PBE0-D3(BJ)/SMD//B3LYP-D4 with no outer waters predicts that the aqueous conversion of [Sc(C6H4O2)(H2O)4]⁺ (octahedral, singlet, ligand bound by 2 phenolic O) to [Sc(C6H4O2)(H2O)5]⁺ (pentagonal bipyramidal, singlet, ligand bound by 2 phenolic O) (balanced by liquid water; ligand, in any protonation state: catecholate) (remark: not checked against measurements) has a standard Gibbs energy change at 25 °C of 10.2 kJ/mol.
PBE0-D3(BJ)/SMD//B3LYP-D4 with no outer waters gives the aqueous conversion of [Co(C7H3NO4)(H2O)3] (distorted octahedral, quartet, ligand bound by 2 carboxyl O and 1 ring N) to [Co(C7H3NO4)(H2O)2] (trigonal bipyramidal, quartet, ligand bound by 2 carboxyl O and 1 ring N) (balanced by liquid water; ligand, in any protonation state: dipicolinate) (remark: not checked against measurements) a standard Gibbs energy change at 25 °C of 10.6 kJ/mol.
LC-ωPBE-D3(BJ)/SMD//B3LYP-D4 with no outer waters predicts that the aqueous conversion of [Bi(C2H3N3)2(H2O)6]³⁺ (square antiprismatic, singlet, ligand bound by 2 ring N, protonated at ring N ×2) to [Bi(C2H3N3)2(H2O)5]³⁺ (pentagonal bipyramidal, singlet, ligand bound by 2 ring N, protonated at ring N ×2) (balanced by liquid water; ligand, in any protonation state: 1,2,4-triazole) (remark: not checked against measurements) has a standard Gibbs energy change at 25 °C of 1.7 kJ/mol.
r2SCAN-D4/SMD//B3LYP-D4 with no outer waters predicts that the aqueous conversion of [Ba(C2H3O2)(H2O)8]⁺ (tricapped trigonal prismatic, singlet, ligand bound by 1 carboxyl O) to [Ba(C2H3O2)(H2O)6]⁺ (dodecahedral, singlet, ligand bound by 2 carboxyl O) (balanced by liquid water; ligand, in any protonation state: acetate) (remark: not checked against measurements) has a standard Gibbs energy change at 25 °C of -7.8 kJ/mol.